According to ωB97M-V/SMD//B3LYP-D4 with no outer waters, aqueous [WO2(C6H5O7)(OH)]²⁻ (distorted octahedral, singlet, ligand bound by 1 alcohol O and 2 carboxyl O, protonated at carboxyl O; ligand, in any protonation state: citrate) has a Wiberg bond order from W to the ligand's alcohol O of 0.70, a smallest Wiberg index between tungsten and a coordinated carboxyl oxygen of 0.26, a highest Wiberg bond index for coordination of the ligand's carboxyl oxygen to tungsten of 0.29, a lowest tungsten–oxido Wiberg bond order of 1.58, a largest Wiberg bond order between W and an oxo ligand of 1.60 and a WBI of the W–O(hydroxide) bond of 0.76.